First-principles data

rock-salt AgCl in Fm-3m (started as P21/m) was studied in PET-MAD-S 1.6 (machine-learned potential), where its E − E_rocksalt equals -0.88 meV/atom. Within PET-MAD-S 1.6+D3(BJ) (machine-learned potential), h-MgO in P63/mmc is found to have an E − E_rocksalt of 82.52 meV/atom.